Sc2NiRhAl4 in Amm2 by r2SCAN -> formation energy -0.77 eV atom⁻¹
barium lanthanum rhodium oxide (Ba3LaRhO6) in #167 by r2SCAN -> average net Bader charge per Ba atom 1.53 e, average net Bader charge per La atom 1.98 e, average net Bader charge per Rh atom 1.18 e, average net Bader charge per O atom -1.29 e
Hf2NbMn3 in Amm2 by r2SCAN -> largest magnetic moment from the spin density integrated over an atomic sphere 3.25 μ_B
Mg3Ag5In in P63/mcm by r2SCAN -> L* (CIELAB colour) 89, CIELAB red-green coordinate a* 0.00, b* (CIELAB color) 0.00, chroma (C*ab) 0.00
Mg4PdZn2 intermetallic in #166 by r2SCAN -> L* (CIELAB colour) 85, CIELAB red-green coordinate a* 0.00, b* (CIELAB color) -2, chroma (C*ab) 2
Hf2C in Fd-3m by r2SCAN -> L* (CIELAB colour) 75, CIELAB red-green coordinate a* -1, b* (CIELAB color) 4, chroma (C*ab) 4
rubidium manganese hydride (Rb3MnH6) in #225 by r2SCAN -> electron occupation of the 4p subshell per rubidium atom 6.0, occupied Rb 4p band center relative to the Fermi level -13.36 eV, electron occupation of the 3d subshell per manganese atom 5.7, occupied Mn 3d band center relative to the Fermi level -3.23 eV, electron occupation of the 1s subshell per hydrogen atom 1.4, occupied H 1s band center relative to the Fermi level -4.35 eV
Ca3Ce2PuN6 in C2/m by r2SCAN -> mh* (∥ b) 0.84 m_0, hole effective mass at 8° from the normal to the bc plane 2.8 m_0, mh* (8° from c) 5.7 m_0
Pr3Tl5 intermetallic in #63 by r2SCAN -> avg. Bader vol. (Pr) 24.0 Å3, avg. Bader vol. (Tl) 32.0 Å3
ScGa2Si in P4/mmm by r2SCAN -> average net Bader charge per Sc atom 1.44 e, average net Bader charge per Ga atom -0.30 e, average net Bader charge per Si atom -0.83 e
thallium copper bromide (Tl2Cu3Br8) in #12 by r2SCAN+U+rVV10 -> electron occupation of the 6s subshell per thallium atom 1.5, occupied Tl 6s band center relative to the Fermi level -5.18 eV, electron occupation of the 6p subshell per thallium atom 1.2, electron occupation of the 3d subshell per copper atom 9.8, occupied Cu 3d band center relative to the Fermi level -2.23 eV, electron occupation of the 4p subshell per bromine atom 5.3
La3Y2Bi3 intermetallic in #193 by r2SCAN+rVV10 -> formation energy -0.94 eV atom⁻¹